Simulation summary

According to r2SCAN+rVV10, the reaction Zr(NH2)2* + F* + NH3(g) → Zr(NH2)3* + HF(g) at a top Zr atom (originally bonded to 6 F; already out on the surface, 6.4 Å from its lattice site) on fluorinated (-111) surface of monoclinic ZrO2 with 18.0 F atoms per nm² (reconstructed surface, 1.33 nm² cell) (remark: not checked against measurements; a state may be metastable; includes a rearrangement of the surface; the surface has many rebuilt forms, and lower ones may exist; the surface is metastable, as it has a lower form) has a reaction energy of the ligand uptake step of 0.47 eV.